Simulation summary

Compound; Case; Functional; Remark; Result
polar orthorhombic (Pca21) HfO2 with Gd on 6.25% of the cation sites and Nb on 6.25% of the cation sites; stress-free, one quasi-random Hf28Gd2Nb2O64 cell, uniform polarization reversal with the polar and spacer layers swapping roles; PBEsol; not checked against measurements; "energy of the switched state relative to the initial state, with the dopant sites unchanged -1.7 meV per formula unit; c-axis spontaneous polarization, half the polarization change on switching 54.0 μC/cm²"
Pca2₁ HfO₂ with 3.12% Mg on cation sites, compensated by vacancies on 1.56% of O sites; (111) film at -1% biaxial strain, one quasi-random Hf31MgO63 cell, uniform polarization reversal with the polar and spacer layers swapping roles; PBEsol; not checked against measurements; "energy of the switched state relative to the initial state, with the dopant sites unchanged 22.5 meV per formula unit; c-axis spontaneous polarization, half the polarization change on switching 53.1 μC/cm²"
polar orthorhombic (Pca21) HfO₂ with Ce on 6.25% of the cation sites; (111) film at 0% biaxial strain, one quasi-random Hf30Ce2O64 cell, uniform polarization reversal with the polar and spacer layers swapping roles; LDA; not checked against measurements; "energy of the switched state relative to the initial state, with the dopant sites unchanged 0.0 meV per formula unit; c-axis spontaneous polarization, half the polarization change on switching 53.8 μC/cm²"
Pca2₁ HfO₂ with Zr on 25% of cation sites, the dopants filling neighbouring cation planes one after another along a; stress-free, Hf24Zr8O64 cell, uniform polarization reversal with the polar and spacer layers swapping roles; LDA; not checked against measurements; "energy of the switched state relative to the initial state, with the dopant sites unchanged 0.0 meV per formula unit; c-axis spontaneous polarization, half the polarization change on switching 56.8 μC/cm²"
ZrO₂:(Al,F) in the polar Pca2₁ phase, 3.12% cation-site Al and 1.56% anion-site F; stress-free, one quasi-random Zr31AlO63F cell, uniform polarization reversal with the polar and spacer layers swapping roles; r2SCAN+rVV10; not checked against measurements; "energy of the switched state relative to the initial state, with the dopant sites unchanged 15.0 meV per formula unit; c-axis spontaneous polarization, half the polarization change on switching 49.1 μC/cm²"
polar orthorhombic (Pca21) HfO2 with La on 6.25% of the cation sites and Nb on 6.25% of the cation sites; stress-free, one quasi-random Hf28La2Nb2O64 cell, uniform polarization reversal with the polar and spacer layers swapping roles; r2SCAN+rVV10; not checked against measurements; "energy of the switched state relative to the initial state, with the dopant sites unchanged -2.7 meV per formula unit; c-axis spontaneous polarization, half the polarization change on switching 52.6 μC/cm²"
Pca2₁ HfO₂ with 3.12% Ca on cation sites, compensated by vacancies on 1.56% of O sites; (001) film at +3% biaxial strain, one quasi-random Hf31CaO63 cell, uniform polarization reversal through the tetragonal structure; LDA; "not checked against measurements; the tetragonal structure is no minimum here, so the path may pass by others"; "energy of the switched state relative to the initial state, with the dopant sites unchanged 10.3 meV per formula unit; c-axis spontaneous polarization, half the polarization change on switching 42.9 μC/cm²"
Al–Ce co-doped polar o-phase HfO₂ (Pca2_1) with Al on 6.25% and Ce on 3.12% of cation sites, compensated by vacancies on 1.56% of O sites; stress-free, one quasi-random Hf29Al2CeO63 cell, uniform polarization reversal with the polar and spacer layers swapping roles; r2SCAN; not checked against measurements; "energy of the switched state relative to the initial state, with the dopant sites unchanged 18.6 meV per formula unit; c-axis spontaneous polarization, half the polarization change on switching 44.5 μC/cm²"
Al–Sc co-doped polar o-phase HfO₂ (Pca2_1) with Al on 3.12% and Sc on 3.12% of cation sites, compensated by vacancies on 1.56% of O sites; stress-free, one quasi-random Hf30AlScO63 cell, uniform polarization reversal with the polar and spacer layers swapping roles; LDA; not checked against measurements; "energy of the switched state relative to the initial state, with the dopant sites unchanged 9.6 meV per formula unit; c-axis spontaneous polarization, half the polarization change on switching 52.9 μC/cm²"
Pca2₁ HfO₂ with 6.25% Al on cation sites and compensating vacancies on 1.56% of O sites, dopants filling adjacent cation planes perpendicular to the b axis in turn; stress-free, Hf30Al2O63 cell, uniform polarization reversal with the polar and spacer layers swapping roles; LDA; not checked against measurements; "energy of the switched state relative to the initial state, with the dopant sites unchanged 9.6 meV per formula unit; c-axis spontaneous polarization, half the polarization change on switching 47.9 μC/cm²"
polar orthorhombic (Pca21) ZrO2 with Ti on 25% of the cation sites; stress-free, one quasi-random Zr24Ti8O64 cell, uniform polarization reversal with the polar and spacer layers swapping roles; LDA; not checked against measurements; "energy of the switched state relative to the initial state, with the dopant sites unchanged -2.3 meV per formula unit; c-axis spontaneous polarization, half the polarization change on switching 57.0 μC/cm²"
polar orthorhombic (Pca21) Hf0.5Zr0.5O2 with Ge on 6.25% of the cation sites; (001) film at +2% biaxial strain, one quasi-random Hf15Zr15Ge2O64 cell, uniform polarization reversal with the polar and spacer layers swapping roles; LDA; not checked against measurements; "energy of the switched state relative to the initial state, with the dopant sites unchanged -0.3 meV per formula unit; c-axis spontaneous polarization, half the polarization change on switching 41.1 μC/cm²"
ZrO₂:(Lu,Ta) in the polar Pca2₁ phase, on 6.25% and 6.25% of cation sites respectively; stress-free, one quasi-random Zr28Lu2Ta2O64 cell, uniform polarization reversal through the tetragonal structure; LDA; not checked against measurements; "energy of the switched state relative to the initial state, with the dopant sites unchanged -2.5 meV per formula unit; c-axis spontaneous polarization, half the polarization change on switching 56.4 μC/cm²"
Pca2₁ HfO₂ with 3.12% Sr on cation sites, compensated by vacancies on 1.56% of O sites; (111) film at 0% biaxial strain, one quasi-random Hf31SrO63 cell, uniform polarization reversal with the polar and spacer layers swapping roles; PBEsol; not checked against measurements; "energy of the switched state relative to the initial state, with the dopant sites unchanged 21.3 meV per formula unit; c-axis spontaneous polarization, half the polarization change on switching 50.0 μC/cm²"
ZrO₂:(Lu,Ta) in the polar Pca2₁ phase, on 3.12% and 3.12% of cation sites respectively; stress-free, one quasi-random Zr30LuTaO64 cell, uniform polarization reversal with the polar and spacer layers swapping roles; r2SCAN+rVV10; not checked against measurements; "energy of the switched state relative to the initial state, with the dopant sites unchanged -0.1 meV per formula unit; c-axis spontaneous polarization, half the polarization change on switching 53.5 μC/cm²"
polar orthorhombic (Pca21) ZrO₂ with Ge on 6.25% of the cation sites; (111) film at -2% biaxial strain, one quasi-random Zr30Ge2O64 cell, uniform polarization reversal with the polar and spacer layers swapping roles; PBEsol; not checked against measurements; "energy of the switched state relative to the initial state, with the dopant sites unchanged 0.0 meV per formula unit; c-axis spontaneous polarization, half the polarization change on switching 47.6 μC/cm²"
polar orthorhombic (Pca21) HfO₂ with Zr on 50% of the cation sites; stress-free, one quasi-random Hf16Zr16O64 cell, uniform polarization reversal with the polar and spacer layers swapping roles; r2SCAN+rVV10; not checked against measurements; "energy of the switched state relative to the initial state, with the dopant sites unchanged 0.1 meV per formula unit; c-axis spontaneous polarization, half the polarization change on switching 53.8 μC/cm²"
ZrO₂:(Lu,Nb) in the polar Pca2₁ phase, on 12.5% and 12.5% of cation sites respectively; stress-free, one quasi-random Zr24Lu4Nb4O64 cell, uniform polarization reversal with the polar and spacer layers swapping roles; r2SCAN; not checked against measurements; "energy of the switched state relative to the initial state, with the dopant sites unchanged -3.7 meV per formula unit; c-axis spontaneous polarization, half the polarization change on switching 50.5 μC/cm²"
Pca2₁ Hf₀.₅Zr₀.₅O₂ with 6.25% Gd on cation sites, compensated by vacancies on 1.56% of O sites; (001) film at +1% biaxial strain, one quasi-random Hf15Zr15Gd2O63 cell, uniform polarization reversal through the tetragonal structure; r2SCAN; "not checked against measurements; the tetragonal structure is no minimum here, so the path may pass by others"; "energy of the switched state relative to the initial state, with the dopant sites unchanged 20.0 meV per formula unit; c-axis spontaneous polarization, half the polarization change on switching 43.1 μC/cm²"
HfO₂:(Y,Ta) in the polar Pca2₁ phase, on 3.12% and 3.12% of cation sites respectively; stress-free, one quasi-random Hf30YTaO64 cell, uniform polarization reversal with the polar and spacer layers swapping roles; r2SCAN+rVV10; not checked against measurements; "energy of the switched state relative to the initial state, with the dopant sites unchanged 0.2 meV per formula unit; c-axis spontaneous polarization, half the polarization change on switching 53.8 μC/cm²"
polar orthorhombic (Pca21) HfO2 with Si on 3.12% of the cation sites and uncompensated vacancies on 1.56% of the O sites; stress-free, one quasi-random Hf31SiO63 cell, uniform polarization reversal with the polar and spacer layers swapping roles; r2SCAN; not checked against measurements; "energy of the switched state relative to the initial state, with the dopant sites unchanged 26.2 meV per formula unit; c-axis spontaneous polarization, half the polarization change on switching 47.4 μC/cm²"
polar orthorhombic (Pca21) ZrO₂ with Ti on 6.25% of the cation sites; (001) film at +3% biaxial strain, one quasi-random Zr30Ti2O64 cell, uniform polarization reversal with the polar and spacer layers swapping roles; r2SCAN+rVV10; not checked against measurements; "energy of the switched state relative to the initial state, with the dopant sites unchanged 0.0 meV per formula unit; c-axis spontaneous polarization, half the polarization change on switching 35.0 μC/cm²"
polar orthorhombic (Pca21) ZrO2 with B on 6.25% of the cation sites and compensating vacancies on 1.56% of the O sites; stress-free, one quasi-random Zr30B2O63 cell, uniform polarization reversal through the tetragonal structure; PBEsol; "not checked against measurements; the tetragonal structure is distorted"; "energy of the switched state relative to the initial state, with the dopant sites unchanged 6.5 meV per formula unit; c-axis spontaneous polarization, half the polarization change on switching 46.3 μC/cm²"
polar orthorhombic (Pca21) Hf0.5Zr0.5O2 with Sb on 6.25% of the cation sites and compensating vacancies on 1.56% of the O sites; stress-free, one quasi-random Hf15Zr15Sb2O63 cell, uniform polarization reversal with the polar and spacer layers swapping roles; LDA; not checked against measurements; "energy of the switched state relative to the initial state, with the dopant sites unchanged 24.3 meV per formula unit; c-axis spontaneous polarization, half the polarization change on switching 49.4 μC/cm²"
polar orthorhombic (Pca21) Hf0.25Zr0.75O2 with Ge on 6.25% of the cation sites; stress-free, one quasi-random Zr23Hf7Ge2O64 cell, uniform polarization reversal with the polar and spacer layers swapping roles; r2SCAN+rVV10; not checked against measurements; "energy of the switched state relative to the initial state, with the dopant sites unchanged 0.6 meV per formula unit; c-axis spontaneous polarization, half the polarization change on switching 43.5 μC/cm²"
lanthanum-doped wurtzite AlN (25% of cation sites) with dopants filling consecutive basal planes in turn; stress-free, Al36La12N48 cell, uniform polarization reversal through the layered hexagonal structure; r2SCAN; not checked against measurements; "energy of the switched state relative to the initial state, with the dopant sites unchanged 0.7 meV per formula unit; c-axis spontaneous polarization, half the polarization change on switching 112.8 μC/cm²"
Pca2₁ Hf₀.₅Zr₀.₅O₂ with 6.25% Cr on cation sites, compensated by vacancies on 1.56% of O sites; stress-free, one quasi-random Hf15Zr15Cr2O63 cell, uniform polarization reversal with the polar and spacer layers swapping roles; PBEsol; not checked against measurements; "energy of the switched state relative to the initial state, with the dopant sites unchanged 17.3 meV per formula unit; c-axis spontaneous polarization, half the polarization change on switching 47.5 μC/cm²"
Pca21-phase Hf₀.₅Zr₀.₅O₂ with W on 6.25% and vacancies on 3.12% of the cation sites, the vacancies compensating the dopant charge; stress-free, one quasi-random Zr15Hf14W2O64 cell, uniform polarization reversal with the polar and spacer layers swapping roles; r2SCAN+rVV10; not checked against measurements; "energy of the switched state relative to the initial state, with the dopant sites unchanged 9.9 meV per formula unit; c-axis spontaneous polarization, half the polarization change on switching 56.2 μC/cm²"
layer-ordered yttrium-substituted HfO₂ in the polar oIII phase (Pca2_1, 12.5 cat.% dopant filling consecutive cation planes in turn normal to a, compensated by V_O on 3.12% of the O sublattice); stress-free, Hf28Y4O62 cell, uniform polarization reversal with oxygen crossing the cation planes, through Pbcm; r2SCAN; not checked against measurements; "energy of the switched state relative to the initial state, with the dopant sites unchanged 36.4 meV per formula unit; c-axis spontaneous polarization, half the polarization change on switching 68.7 μC/cm²"
o-HfO₂ (Pca2₁, polar) with 1.56% of O sites vacant and uncompensated; (111) film at 0% biaxial strain, Hf32O63 cell, uniform polarization reversal with the polar and spacer layers swapping roles; PBEsol; not checked against measurements; "energy of the switched state relative to the initial state, with the dopant sites unchanged 7.7 meV per formula unit; c-axis spontaneous polarization, half the polarization change on switching 55.0 μC/cm²"
HfO₂:(Y,Nb) in the polar Pca2₁ phase, on 6.25% and 6.25% of cation sites respectively; stress-free, one quasi-random Hf28Y2Nb2O64 cell, uniform polarization reversal with the polar and spacer layers swapping roles; r2SCAN+rVV10; not checked against measurements; "energy of the switched state relative to the initial state, with the dopant sites unchanged -1.4 meV per formula unit; c-axis spontaneous polarization, half the polarization change on switching 53.8 μC/cm²"
Pca2₁ HfO₂ with 3.12% Ba on cation sites, compensated by vacancies on 1.56% of O sites; (111) film at -1% biaxial strain, one quasi-random Hf31BaO63 cell, uniform polarization reversal with the polar and spacer layers swapping roles; r2SCAN+rVV10; not checked against measurements; "energy of the switched state relative to the initial state, with the dopant sites unchanged 38.5 meV per formula unit; c-axis spontaneous polarization, half the polarization change on switching 51.1 μC/cm²; spontaneous polarisation normal to the film surface, P_s,⊥ 30.1 μC/cm²"